compound  case  theory  remark  result
p(2×1)-O/Mo(110) (0.5 ML, threefold hollow)  O atom (bonded to S, and to Mo of the surface) of intact adsorbed MeSO3H, coverage 0.89 × 10¹⁴ cm⁻²  RPBE ΔSCF on r2SCAN+rVV10 geometries  its lab check passed, but had no case like this; at best metastable, as a reacted form is lower  binding energy Eb of the oxygen 1s level with respect to the Fermi energy after calibration to one experimental line 532.18 eV
bare (0001) surface of α-Al2O3  surface O atom (bonded to 3 Al, and to Si of the adsorbate; 0.1 Å above the adsorbate-free surface's top heavy atom) beside the adsorbed product of the step SiMe3(NMe2) → SiMe3* + NMe2*, coverage 0.73 × 10¹⁴ cm⁻²  HSE06 ΔSCF on r2SCAN+rVV10 geometries  its lab check passed, but had no case like this; the product may have lower forms  O 1s binding energy (referenced to the vacuum level of the adsorbate-free surface, calibrated to one measured line) 536.48 eV; binding energy offset of the oxygen 1s photoemission peak from the substrate's own peak 1.24 eV